Calculated properties

Q: What does r2SCAN+rVV10 give for At₃FrPb [R3̄c]?
A: The ρ is 6.79 g/cm^3 and the ΔE vs. competing phases is 41 meV atom⁻¹.

Q: What does r2SCAN+rVV10 give for BaS₇Tl₄ [Pmn2₁]?
A: The ρ is 6.06 g/cm^3, the ΔE vs. competing phases is 83 meV atom⁻¹ and the energy of cohesion is 3.34 eV per atom.

As measured, Bi2S3 (Pnma) has a density of 6.78 g/cm³ (bismuthinite) and a cohesive energy of 2.89 eV per atom (heats of formation).
Q: What does r2SCAN+rVV10 give for orthorhombic Bi₂S₃?
A: The ρ is 6.81 g/cm^3, the ΔE vs. competing phases is -83 meV atom⁻¹ and the energy of cohesion is 3.30 eV per atom.

Task: estimate the r2SCAN+rVV10 result for Hg₃S₂Se [Pnma].
Answer: ρ 7.63 g/cm^3, ΔE vs. competing phases 67 meV atom⁻¹ and energy of cohesion 2.03 eV per atom